Simulation summary

| Crystal | Symmetry | Functional | Result |
|---|---|---|---|
| Cu2MgSiTe4 | I-4 | DD-r²SCANH with spin-orbit coupling | energy by which the lowest direct gap exceeds the band gap with the DD-r2SCANH functional 0.18 eV |
| Hf4Ti3In2PbB6N2 | R-3m | r²SCAN | theoretical band gap Eg 0.00 eV |
| WSeS | P-3m1 | r²SCAN+D4 | bulk modulus B0 54 GPa |
| Cr3MnFe4Al8Si8 | Cmm2 | r²SCAN | formation enthalpy -0.24 eV/atom |